Calculated properties

- aluminium nitride, Cl atom occupying a N lattice site, charge +1, spin 1/2, about Cs symmetry, nucleus: N with 4 Al at 1.85 to 1.90 Å, 3.21 Å from the atom with the most spin: r2SCAN on HSE06 geometries (remark: in a test radical the isotropic part was over 25% off the all-electron value) isotropic hyperfine parameter A$_{iso}$ of ¹⁴N 33.0 MHz, ¹⁴N dipolar HFCC A$_{dip}$ (A∥ = A$_{iso}$ + 2A_dip) 2.43 MHz
- gas-phase dissociative electron attachment e⁻ + CuCp(C2H4) → CuCp⁻ + C2H4: B2GP-PLYP-D3(BJ)//ωB97X-D3(BJ) (remark: not checked against measurements; a structure keeps a stray imaginary mode) 0 K thermochemical limit for the reaction 1.10 eV
- gas-phase insertion Ni(tmeda)Cl2 + SiH2 → Ni(SiH2Cl)(tmeda)Cl, tmeda: tetramethylethylenediamine: ωB97M-V//ωB97X-D3(BJ) (remark: this method missed its lab check on transition metals' reaction enthalpies) ΔH$_{rxn}$ at 298 K -199.3 kJ mol⁻¹, ΔG of reaction at 100 °C and 1 bar -131.2 kJ mol⁻¹, ΔG of reaction at 200 °C and 1 bar -112.8 kJ mol⁻¹, ΔG of reaction at 300 °C and 1 bar -94.5 kJ mol⁻¹, ΔG of reaction at 400 °C and 1 bar -76.3 kJ mol⁻¹
- gas-phase reaction TaF4(NEtMe) → TaF4 + NEtMe: PBE0-D3(BJ) (remark: not checked against measurements) bond dissociation energy at 298 K (as an enthalpy) 344.3 kJ mol⁻¹, ΔS(298 K, 1 bar) for the reaction 186 J/(mol K)
- a-InGaZnO$_4$ (low density, 4.75 g/cc), interstitial H (charge 0; as H on metal; nearest metals In at 1.8 Å, Ga at 3.0 Å, Ga at 3.6 Å, Zn at 3.6 Å and Zn at 4.3 Å): DFT-r2SCAN (remark: not checked against measurements; a learned potential made the glass; the structure isn't a minimum in HSE06; this form is never the stable one in HSE06) root-mean-square width of the entire electron spin resonance spectrum arising from indium, gallium and hydrogen hyperfine interactions 96.0 mT, standard deviation σ of the entire In, Ga and H hyperfine pattern in ESR after removing the nucleus with the largest contribution 17.9 mT, spin participation ratio (as a fraction of a cell of about 170 atoms) 0.029
- isolated system of one neutral oxygen atom and one neutral potassium atom, lowest electronic state found, relative to the separate atoms: scalar-relativistic r2SCAN (remark: not checked against measurements) two-body interaction energy at 1.4 Å separation 2.671 eV, two-body interaction energy at 1.5 Å separation 0.794 eV, two-body interaction energy at 1.6 Å separation -0.607 eV, two-body interaction energy at 1.8 Å separation -2.285 eV
- gas-phase bond fission of SiFBrI2 yielding SiFI2 + Br: ωB97M-V//ωB97X-D3(BJ) (remark: not checked against measurements) bond dissociation energy at 0 K 3.78 eV
- amorphous SiO2 with 4.1 OH per nm², reaction O-H* + HfCp(NMe2)3 → O-Hf(NMe2)3* + CpH (HfCp(NMe2)3 = (cyclopentadienyl)tris(dimethylamido)hafnium), 1.45 nm² cell: ωB97M-V//r2SCAN+rVV10 (remark: r2SCAN+rVV10 missed its lab check on barriers; a lower path may exist; one patch of a glass that a learned potential made; the slab has a lower form) ΔE‡ (from the adsorbed state) 1.30 eV, E$_{TS}$ − E(separated reactants) -0.02 eV
- clean Si0.5Ge0.5(001)-2×1, strained to the lattice of Si (−2.0%), reaction SiH2Cl2(g) → SiHCl2* + H* (dissociative adsorption) at the two atoms of one dimer (bare Si and bare Si), 2.36 nm² cell: HSE06-D3(BJ)//r2SCAN+rVV10 (remark: r2SCAN+rVV10 missed its lab check on barriers; one random arrangement of the alloy) transition-state energy relative to the adsorbed state 0.29 eV, saddle-point energy relative to the separated reactants -0.34 eV, reverse activation barrier E$_a$(rev) 2.11 eV, E$_a$,overall (largest energy increase from any state to a later one) 0.29 eV
- gas-phase reaction AlMe2(OtBu) → AlMe2(OH) + Me2C=CH2: ωB97M(2)//PBE0-D3(BJ) (remark: not checked against measurements) single-step enthalpy barrier at 298 K 255.3 kJ mol⁻¹
- Cl-covered Si(110), reaction GeCl2(g) + Cl* → GeCl3* (insertion in a surface bond) at a surface Si atom, 1.25 nm² cell: transition-state theory on HSE06-D3(BJ)//r2SCAN+rVV10 with a CCSD(T) cluster correction (remark: not checked against measurements; includes the strain of a crowded layer) base-10 logarithm of the per-site rate (s⁻¹, per free site) of barrier crossing from the gas at 1 Torr and 400 °C -12.9, base-10 logarithm of the per-site rate (s⁻¹, per free site) of barrier crossing from the gas at 1 Torr and 600 °C -9.7, base-10 logarithm of the per-site rate (s⁻¹, per free site) of barrier crossing from the gas at 1 Torr and 800 °C -7.6, base-10 logarithm of the per-site rate (s⁻¹, per free site) of barrier crossing from the gas at 1 Torr and 1000 °C -6.1, log10 of the surface reaction rate constant in s⁻¹, starting from the adsorbed state, at 400 °C -4.8, log10 of the surface reaction rate constant in s⁻¹, starting from the adsorbed state, at 600 °C -1.0
- gaseous C6HF5, name: pentafluorobenzene: B2GP-PLYP-D3(BJ)//ωB97X-D3(BJ) IP_vert 9.89 eV, adiabatic ionization potential 9.52 eV, adiabatic electron affinity E$_{ea}$ 0.17 eV